{"formula": "half-Heusler NbCoSb", "sg": "No. 216", "lab value": "density = 8.866 g/cm³ (half-Heusler, polycrystal, from lattice constant, hot pressed at 1100 C, X-ray density)", "xc": "r²SCAN", "mass per unit volume [g/cm³]": 8.64, "formation energy with respect to competing phases [meV per atom]": 160, "E_coh [eV per atom]": 4.74, "DOS at the Fermi level [per eV per atom]": 1.13}
{"formula": "Cs₂Li₂TiO₄", "sg": "No. 2", "xc": "r²SCAN", "formation enthalpy [eV per atom]": -2.4}
{"formula": "alpha-CsSb", "sg": "No. 19", "xc": "perturbation theory (r²SCAN)", "electronic relative permittivity εel provided to AMSET": 6.8}
{"formula": "BaAl₄O₇", "sg": "No. 15", "xc": "r²SCAN", "B0 [GPa]": 108}
{"formula": "HfCu₂", "sg": "No. 191", "xc": "r²SCAN, harmonic", "softest optical mode frequency at the Γ point (r2SCAN, negative for an unstable mode) [1/cm]": 121, "r2SCAN maximum zone-center phonon frequency without the nonanalytic correction [1/cm]": 241, "softest cell-doubling zone-boundary phonon in r2SCAN (imaginary frequencies given as negative) [1/cm]": -21, "largest-magnitude imaginary frequency in the r2SCAN phonon spectrum (shown as negative, 0 if none) [1/cm]": -21, "highest phonon frequency calculated with r2SCAN [1/cm]": 253}
{"formula": "MnFeAl", "sg": "No. 129", "xc": "r²SCAN+DMFT at 600 K with a fixed double counting, paramagnetic, with an assumed rate for phonons", "paramagnetic-state electrical resistivity at 600 K from dynamical mean-field theory [micro-ohm cm]": 165}
{"formula": "Ta₃Mo₅", "sg": "No. 71", "xc": "r²SCAN", "volume [Å³ per atom]": 16}
{"formula": "Hf4NiIr", "sg": "I422", "xc": "r²SCAN", "maximum local magnetic moment [μ_B]": 0.07, "volume magnetization μ0M [T]": 0.04, "abs(P(EF)) [%]": 4}
{"formula": "Zr2GeTe", "sg": "P63/mmc", "case": "no spin", "xc": "r²SCAN", "mass per unit volume [g/cm³]": 7.01, "E_coh [eV per atom]": 5.29, "DOS at the Fermi level [per eV per atom]": 0.205}
{"formula": "CaCr₂O₆", "sg": "No. 12", "xc": "r²SCAN+U", "formation enthalpy [eV per atom]": -2.1}
{"formula": "ordered Mg₀.₂₅Cd₀.₇₅Se", "sg": "No. 215", "xc": "self-consistent phonons (a learned potential corrected by r²SCAN+rVV10, on DFT's structure as the potential relaxed it when warm)", "vibrational contribution to the free energy at 300 K by SCPH with an interatomic potential corrected to the r2SCAN level [meV per atom]": -44.2, "SCPH atomic volume at 300 K using an r2SCAN-corrected potential [Å³ per atom]": 27.91, "anharmonicity measure σ at 300 K from SCPH with an r2SCAN+rVV10-corrected potential": 0.266}
{"formula": "Cs₄P₂Se₉", "sg": "No. 15", "xc": "strained cells' stresses (r²SCAN+rVV10)", "P-wave modulus M as provided to AMSET [GPa]": 24}